DFT results

crystal  symmetry  case  method  remark  result
a-In–Ga–Zn–O with cation ratio In:Ga:Zn = 1:1:2  -  O atom (neighbours Ga at 1.81 Å (which has 3 O), Zn at 1.94 Å (4 O), Zn at 1.96 Å (4 O); 3.23 Å from the defect) at an O vacancy (charge +1; the missing O was bonded to 1 In, 1 Ga and 2 Zn; nearest metals Ga at 1.9 Å, Zn at 1.9 Å, In at 2.1 Å, Zn at 2.4 Å and In at 3.3 Å)  LAK on r2SCAN geometries  a learned potential made the glass; it may ionize in a larger cell; this form is never the stable one in HSE06  integrated s spin density within the atom's PAW sphere 0.003 electrons; p-electron spin moment of the atom within its PAW sphere 0.065 electrons
Br substituting for one Ru atom at a depth of 4.6 Å in Ru(10-10)  -  -  rev-vdW-DF2  this method missed its lab check on pure metals  formation energy of substitutional Br on the Ru site relative to HBr(g) − 1/2 H2(g) and Ru(s) 4.25 eV
gas-phase ion-pair formation e⁻ + Sn(OH)(dmap) → Sn(dmap)⁺ + OH⁻ + e⁻  -  dmap: 1-dimethylamino-2-propoxo  B2GP-PLYP-D3(BJ)//ωB97X-D3(BJ)  not checked against measurements  thermochemical threshold at 0 K 7.69 eV
RuAl  No. 221  lithium diffusion via vacancies, substitutional on the Al site, paired with V_Al  r2SCAN meta-GGA  this method missed its lab check; a structure wasn't relaxed in its final electronic state; an upper bound; the vacancy wasn't relaxed in its final electronic state  E_a for diffusion at constant c_v 2.92 eV
wurtzite AlN with Zn on 2.08% of the cation sites and O on 2.08% of the anion sites  -  σ = 0, single SQS configuration, Al47ZnN47O  r2SCAN+rVV10  -  average Born dynamical charge of O transverse to the c axis -2.30 e; mean Born effective charge of oxygen parallel to the c axis -2.47 e
CHCCHC(a) → CCHCC(a) + H(a) on the Ir(211) facet  -  -  r2SCAN+rVV10//rev-vdW-DF2  the same calculation in rev-vdW-DF2 missed its lab check  E_TS − E_IS, with the adsorbed reactant as initial state 1.06 eV
the gas-phase reaction Hf(OiPr)4 + HF → HfF(OiPr)3 + iPrOH  -  -  r2SCAN-D4//PBE0-D3(BJ)  not checked against measurements  molar enthalpy of reaction, Δ_rH_m, at 298 K -50.4 kJ mol⁻¹
the gas-phase dissociative ionization e⁻ + GeMe2(iPr) → GeMe(iPr) + CH3⁺ + 2 e⁻  -  -  ωB97M-V//ωB97X-D3(BJ)  not checked against measurements  thermochemical threshold at 0 K 11.80 eV
Ta2B  I4/mcm  r2SCAN structure  r2SCAN meta-GGA  the lattice has imaginary phonons at 295 K in one or more functionals  ρλ along the a axis at constant λ 17.5 ×10⁻¹⁶ Ω m²; product of bulk resistivity and electron mean free path for current along c, with constant mean free path 7.48 ×10⁻¹⁶ Ω m²; resistivity × mean free path (constant MFP, based on direction-averaged conductivity) 12.1 ×10⁻¹⁶ Ω m²
(110)-oriented Mo with a (2×1) superstructure of O in threefold hollows (one O per two surface Mo atoms)  -  inhibitor layer of (dimethylamino)trimethylsilane (bound by SiMe3(NMe2) → SiC3H9* + C2H6N*), surface cell area 1.82 nm², 0.6 molecules nm⁻²  r2SCAN+rVV10  sensitive to the site  covered area fraction (van der Waals spheres) 0.30; diameter of the largest pinhole in the layer 8.6 Å; mean z_top of the molecules above the surface 3.8 Å
ScCuSi  No. 189  at the r2SCAN equilibrium geometry  LAK  -  v_F (Fermi-surface average) 4.35 ×10⁵ m/s
elementary step TiI4* + AlI3* → AlI4* + TiI3* on Al-terminated Al3Ti(110)  -  -  RPBE//rev-vdW-DF2  this method puts whole depositions too far uphill; a pose with a barely broken bond is lower  reaction energy for separately adsorbed reactants and products 0.64 eV
otherwise clean GaAs(111)B-2×2  -  reaction H* → H(g) (desorption of a radical) at a surface As adatom, nothing adsorbed on one neighboring As, simulation cell of 1.66 nm²  r2SCAN+rVV10  not checked against measurements; the surface rearranged as it relaxed  desorption energy, ΔE_des 1.29 eV
SiO2 on the polar faces of 4H-SiC (model 4)  -  O atom (bonded to 2 Si at 1.64 to 1.67 Å with an angle of 136°; 1.0 Å into the amorphous SiO2 from the interface at the Si face (0001) of 4H-SiC) in a stack  HSE06 hybrid DFT  one small model of the interface  ground-state IAO charge of O -0.89 e
TiC  No. 225  Mg_i migration  optB86b-vdW on r2SCAN geometries  not checked against measurements  activation energy for migration in three dimensions 2.26 eV; transition-state solution energy of Mg, highest saddle, vs. elemental bulk Mg 9.55 eV; true interstitial energy above the ground-state configuration on a host lattice site 1.04 eV; interstitial migration energy E_m along a path that never takes a substitutional site 1.22 eV
a-InGaZnO_x (In:Ga:Zn = 1:3:6)  -  -  r2SCAN meta-GGA  a learned potential made the glass  mean bond length between In and O 2.172 Å; mean bond length between Ga and O 1.871 Å; mean bond length between Zn and O 2.006 Å; mean In coordination number 5.34; mean Ga coordination number 4.15; mean Zn coordination number 4.13
the gas-phase dissociative ionization e⁻ + RhCp(C4H6) → Rh(C4H6) + Cp⁺ + 2 e⁻  -  ligand: butadiene  PBE0-D3(BJ)//ωB97X-D3(BJ)  not checked against measurements  thermochemical threshold at 0 K 12.57 eV
reaction Ta(N(CH3)2)2N* → Ta(N(CH3)2)N* + N(CH3)2* on N-terminated ε-TaN(10-11)  -  -  r2SCAN+rVV10//rev-vdW-DF2  this method puts whole depositions too far uphill  reaction energy for separately adsorbed reactants and products 0.43 eV
gas-phase reaction Al(CH3CH(CH2)CH3)2I → Al(CH3CH(CH2)CH3)I + CH3CH(CH2)CH3  -  -  ωB97M-V//PBE0-D3(BJ)  not checked against measurements  298 K enthalpy of reaction 334.0 kJ mol⁻¹
a free-standing (011) film of 8 cation layers cut from polar orthorhombic (Pca21) Hf0.5Zr0.5O2  -  polar axis c, Hf and Zr in alternate planes, with 3 × (O replaced by NH) on each face per 37 Å² cell  r2SCAN+rVV10  not checked against measurements; it may have no barrier to the lower form; sensitive to the arrangement of H; only metastable  vacuum level (VL) offset of the +P face with respect to the −P face -0.76 eV
(Mg, Sn)-codoped w-AlN with Mg on 4.17% and Sn on 4.17% of cation sites  -  σ = 0, single SQS configuration, Al44Mg2Sn2N48  r2SCAN+rVV10  this method missed its lab check  ε_∞,⊥ 4.30; out-of-plane optical dielectric constant (parallel to c) 4.50
amorphous gallium-zinc oxide (1:5 Ga:Zn)  -  Zn atom (bonded to 4 O at 1.97 to 2.00 Å), sample 1, generated by quenching, no defect introduced  r2SCAN meta-GGA  such values missed their lab check; a learned potential made the glass  ⁶⁷Zn quadrupole coupling constant (C_Q) 11.1 MHz; electric-field-gradient (EFG) asymmetry η 0.31
a-In–Ga–Zn–O with cation ratio In:Ga:Zn = 2:2:1  -  O atom (bonded to 1 In, 2 Ga and 1 Zn; 2.75 Å from the defect) at interstitial H (charge -1; as H on metal; nearest metals Ga at 1.6 Å, In at 2.7 Å, Zn at 2.8 Å, In at 3.1 Å and Ga at 3.5 Å)  r2SCAN meta-GGA  such values missed their lab check; a learned potential made the glass; usually not the lowest form at this charge; includes a lasting rearrangement of the glass; the sign means little, as η is near 1  ¹⁷O quadrupole coupling constant (C_Q) -1.99 MHz; electric-field-gradient (EFG) asymmetry η 0.97
the gas-phase addition RuO4 + NH3 → RuO2(NH2O)(OH)  -  -  transition-state theory with Eckart tunneling on ωB97M-V//ωB97X-D3(BJ)  not checked against measurements; part of the path wasn't followed, so the barrier may be higher; may be far slower at low pressure  log₁₀[k_∞(100 °C)/(cm³ molec⁻¹ s⁻¹)] -23.9; log₁₀[k_∞(200 °C)/(cm³ molec⁻¹ s⁻¹)] -21.5; log₁₀[k_∞(300 °C)/(cm³ molec⁻¹ s⁻¹)] -20.0; log₁₀[k_∞(400 °C)/(cm³ molec⁻¹ s⁻¹)] -18.8
Cl⁻ + Zn(OCH2CF3)⁺ (rearranged) ion-pair channel of gas-phase ZnCl(OCH2CF3) under electron impact  -  -  ωB97M-V//ωB97X-D3(BJ)  not checked against measurements  thermochemical threshold at 0 K 9.18 eV
C_O in an amorphous-Al2O3 stack between W(110) electrodes carrying 6.2×10¹⁴ additional O per cm²  -  1.2 Å from the outermost atomic plane of the electrode at interface 1, coordinated by 1 Al and 3 W, 8.8×10¹³ cm⁻²  r2SCAN meta-GGA  one site in one model  shortest bond distance from the C atom, to a neighboring Al 1.91 Å
B2H6/anatase TiO2(101) adsorption system with a bare substrate  -  coverage 0.86 × 10¹⁴ cm⁻², molecular state  r2SCAN+rVV10  -  surface deformation energy 0.04 eV; molecular deformation energy on adsorption 0.01 eV; interaction energy of adsorbate and substrate frozen in their adsorbed geometries -0.51 eV; nonlocal correlation contribution to the adsorption energy (dispersion) -0.21 eV
wurtzite AlN with Zn on 8.33% of the cation sites and Ti on 8.33% of the cation sites  -  (0001) film at -2% biaxial strain, one quasi-random Al40Zn4Ti4N48 cell  r2SCAN+rVV10  -  unit-cell volume per cation site 20.69 Å3; c/a 1.644; average internal parameter u 0.3771; average in-plane stress (positive = tensile, negative = compressive) -9.4 GPa
HCN/NiSi(010) (Ni/Si-terminated, axis convention b < a < c)  -  -  detailed balance with unit sticking on rev-vdW-DF2  this method missed its lab check on binding energies  log10 of the desorption rate constant in s⁻¹ at 200 °C -1.4; log10 of the desorption rate constant in s⁻¹ at 300 °C 1.8; log10 of the desorption rate constant in s⁻¹ at 400 °C 4.0
pair of bare Pt(111) and, as its reference, amorphous SiO2 with 4.1 OH/nm²  -  initial uptake of tricarbonyl(trimethylenemethane)ruthenium after the inhibitor aniline (100 Pa; a layer with a one-molecule gap in each cell wherever it stays), p_precursor = 10 Pa  transition-state theory on rev-vdW-DF2//r2SCAN+rVV10 (no better than guessing on published processes)  this method missed its lab check on sticking probabilities; first steps on ideal surfaces, not a film's selectivity; one patch of a glass that a learned potential made; the limits are for a further step that takes 1 s or no time; the reference surface relaxed to a lower form; the slab has a lower form; this approach missed its lab check on selectivity  lower limit of log10 r_uptake(Pt(111)) − log10 r_uptake(SiO2) at 350 °C 7.5; orders of magnitude by which uptake on Pt(111) is faster than on SiO2 at 350 °C, upper limit 11.6
3C-SiC  -  F_i center, 1E20 defects/cc, defect charge -1, free-carrier scattering off  r2SCAN + T-matrix and Boltzmann transport  this method missed its lab check on dopants that give free carriers; the defect's scattering is probably a little low  mean phonon-defect scattering rate τ⁻¹ at 2 THz from the force-constant perturbation V_K alone 0.10 ns⁻¹; mean phonon-defect scattering rate τ⁻¹ at 3 THz from the force-constant perturbation V_K alone 0.56 ns⁻¹; mean phonon-defect scattering rate τ⁻¹ at 4 THz from the force-constant perturbation V_K alone 1.9 ns⁻¹; mean phonon-defect scattering rate τ⁻¹ at 6 THz from the force-constant perturbation V_K alone 9.5 ns⁻¹; mean phonon-defect scattering rate τ⁻¹ at 8 THz from the force-constant perturbation V_K alone 32 ns⁻¹; mean phonon-defect scattering rate τ⁻¹ at 12 THz from the force-constant perturbation V_K alone 33 ns⁻¹
gas-phase reaction WCl4(NH2)2 → WCl3(NH2)2 + Cl  -  -  a collision-limit estimate on CCSD(T)//PBE0-D3(BJ)  not checked against measurements  log10 of the upper-bound first-order rate constant (s⁻¹) in the high-pressure limit at 200 °C -5.7; log10 of the upper-bound first-order rate constant (s⁻¹) in the high-pressure limit at 300 °C -1.6; log10 of the upper-bound first-order rate constant (s⁻¹) in the high-pressure limit at 400 °C 1.2